Simulation summary

BEEF-vdW run on Nb3Ta3AsP5 (#1), Ti incorporated on the Ta sublattice (Ti_Ta) (next to 4 As and 2 P), site fraction 1/12 finished: substitution energy E_sub = -0.49 eV
DFT (r2SCAN) run on Mg3Nb6O11 (P-3m1), W substituting for Nb, 1 in 12 finished: substitution energy E_sub = 1.82 eV
hybrid DFT (HSE06) run on β-CuPd, Na incorporated on the Cu sublattice (Na_Cu), site fraction 1/16 finished: substitution energy E_sub = 0.49 eV
rev-vdW-DF2 run on 1T-SiTe2, Ti incorporated on the Si sublattice (Ti_Si), site fraction 1/9 finished: substitution energy E_sub = -1.75 eV
PET-OMat-S (machine-learned potential) run on ordered Cs0.5Rb0.5CdSb (#99), In incorporated on the Cd sublattice (In_Cd), site fraction 1/8 finished: substitution energy E_sub = 0.07 eV
PET-OMat-S (machine-learned potential) run on A15 IrMo3, Bi incorporated on the Mo sublattice (Bi_Mo), site fraction 1/24 finished: substitution energy E_sub = 2.36 eV
DFT-LDA run on ordered CaPd2Sn0.5Ge1.5 (#21), Ga incorporated on the Ge sublattice (Ga_Ge) (4-fold site), site fraction 1/9 (remark: doubtful: it includes the strain energy of another functional's geometry) finished: substitution energy E_sub = -0.27 eV
DFT (r2SCAN) run on Cu3Mg2P (#194), C incorporated on the P sublattice (C_P), site fraction 1/6 finished: substitution energy E_sub = 3.51 eV
DFT (r2SCAN) run on WO3 (P63/mcm), P substituting for O (next to 1 W), 1 in 18 finished: substitution energy E_sub = 5.73 eV
SevenNet-0 (machine-learned potential) run on A15 Nb3Si, Ta incorporated on the Nb sublattice (Ta_Nb), site fraction 1/24 finished: substitution energy E_sub = 0.00 eV
DFT (r2SCAN) run on CdCu2GeSe2Te2 (#42), Bi incorporated on the Te sublattice (Bi_Te), site fraction 1/8 finished: substitution energy E_sub = 1.32 eV
DFT (PBEsol) run on AlN, Ag incorporated on the Al sublattice (Ag_Al), site fraction 1/36 finished: substitution energy E_sub = 7.74 eV